Computed values

r²SCAN+rVV10 predicts that amorphous Ta56Ti37Sc7 oxide (remark: a learned potential made the glass; this method failed its lab check; its conductivities tend to be low) has a Allen-Feldman thermal conductivity at 300 K of 0.785 W/(m K) and a thermal diffusivity at 300 K of 0.335 mm²/s.
r²SCAN+rVV10 gives 57.5ZnO-14.4Ga₂O₃-10.6In₂O₃-17.5WO₃ glass (mol%) (remark: a learned potential made the glass; this method failed its lab check; its conductivities tend to be low) a Allen-Feldman thermal conductivity at 300 K of 0.683 W/(m K) and a thermal diffusivity at 300 K of 0.271 mm²/s.
r²SCAN+rVV10 gives amorphous C31N28Si24H17 at 2.138 g/cm³ (remark: a learned potential made the glass; this method failed its lab check; its conductivities tend to be low) a Allen-Feldman thermal conductivity at 300 K of 0.890 W/(m K) and a thermal diffusivity at 300 K of 0.503 mm²/s.
r²SCAN+rVV10 gives 61.3HfO₂-15.6Al₂O₃-23.1SiO₂ glass (mol%) (remark: a learned potential made the glass; this method failed its lab check; its conductivities tend to be low) a Allen-Feldman thermal conductivity at 300 K of 0.742 W/(m K) and a thermal diffusivity at 300 K of 0.317 mm²/s.
r²SCAN+rVV10 gives amorphous Si47C30N17H6 at 2.497 g/cm³ (remark: a learned potential made the glass; this method failed its lab check; its conductivities tend to be low) a Allen-Feldman thermal conductivity at 300 K of 1.10 W/(m K) and a thermal diffusivity at 300 K of 0.578 mm²/s.
r²SCAN+rVV10 gives Ge₂₉Sb₂₀Te₅₁ glass (remark: a learned potential made the glass; this method failed its lab check; its conductivities tend to be low) a Allen-Feldman thermal conductivity at 300 K of 0.155 W/(m K) and a thermal diffusivity at 300 K of 0.125 mm²/s.
r²SCAN+rVV10 gives amorphous Al88Si12 oxynitride with 16% N (remark: a learned potential made the glass; this method failed its lab check; its conductivities tend to be low) a Allen-Feldman thermal conductivity at 300 K of 1.42 W/(m K) and a thermal diffusivity at 300 K of 0.604 mm²/s.
r²SCAN+rVV10 predicts that 57.7PbO–19.4Bi₂O₃–22.9SiO₂ glass (mol%) (remark: a learned potential made the glass; the cells have voids; this method failed its lab check; its conductivities tend to be low) has a Allen-Feldman thermal conductivity at 300 K of 0.332 W/(m K) and a thermal diffusivity at 300 K of 0.190 mm²/s.
r²SCAN+rVV10 predicts that amorphous Al46Ba38Hf16 oxide (remark: a learned potential made the glass; this method failed its lab check; its conductivities tend to be low) has a Allen-Feldman thermal conductivity at 300 K of 0.570 W/(m K) and a thermal diffusivity at 300 K of 0.292 mm²/s.
r²SCAN+rVV10 predicts that 70SiO₂-30ZnO glass (mol%) (remark: a learned potential made the glass; this method failed its lab check; its conductivities tend to be low) has a Allen-Feldman thermal conductivity at 300 K of 0.713 W/(m K) and a thermal diffusivity at 300 K of 0.383 mm²/s.
r²SCAN+rVV10 predicts that Si₆₄C₃₆ glass (mass density 2.368 g cm⁻³) (remark: a learned potential made the glass; this method failed its lab check; its conductivities tend to be low) has a Allen-Feldman thermal conductivity at 300 K of 0.820 W/(m K) and a thermal diffusivity at 300 K of 0.465 mm²/s.
r²SCAN+rVV10 predicts that As₄₁Te₅₉ glass (remark: a learned potential made the glass; this method failed its lab check; its conductivities tend to be low) has a Allen-Feldman thermal conductivity at 300 K of 0.129 W/(m K) and a thermal diffusivity at 300 K of 0.105 mm²/s.
r²SCAN+rVV10 predicts that amorphous Si76P24 oxide (remark: a learned potential made the glass; this method failed its lab check; its conductivities tend to be low) has a Allen-Feldman thermal conductivity at 300 K of 0.916 W/(m K) and a thermal diffusivity at 300 K of 0.534 mm²/s.
r²SCAN+rVV10 gives amorphous Sb34Ge5Se56S5 (remark: a learned potential made the glass; this method failed its lab check; its conductivities tend to be low) a Allen-Feldman thermal conductivity at 300 K of 0.167 W/(m K) and a thermal diffusivity at 300 K of 0.127 mm²/s.
r²SCAN+rVV10 gives an amorphous solid of 25.7% As, 4.3% Ge, 11.4% Pb, 58.6% Se by atoms (remark: a learned potential made the glass; this method failed its lab check; its conductivities tend to be low) a Allen-Feldman thermal conductivity at 300 K of 0.152 W/(m K) and a thermal diffusivity at 300 K of 0.110 mm²/s.
r²SCAN+rVV10 predicts that Si₀.₆La₀.₂₄Al₀.₁₆O₀.₅₇N₀.₈₂ glass (remark: a learned potential made the glass; this method failed its lab check; its conductivities tend to be low) has a Allen-Feldman thermal conductivity at 300 K of 0.826 W/(m K) and a thermal diffusivity at 300 K of 0.404 mm²/s.